{"formula": "isolated neutral V–Tl diatomic system", "case": "state: lowest found, energy reference: free atoms", "xc": "scalar-relativistic LDA", "remark": "not checked against measurements; lacks spin-orbit coupling, which matters here", "interaction energy (1 Å apart) [eV]": 177.0, "interaction energy (1.1 Å apart) [eV]": 116.0, "interaction energy (1.2 Å apart) [eV]": 77.11, "interaction energy (1.3 Å apart) [eV]": 51.31, "interaction energy (1.4 Å apart) [eV]": 33.74, "interaction energy (1.5 Å apart) [eV]": 22.03}
{"formula": "gas-phase dissociation Ge(O)Me → GeO + CH3", "xc": "ωB97M-V//ωB97X-D3(BJ)", "remark": "not checked against measurements", "bond dissociation energy at 0 K [eV]": 0.52}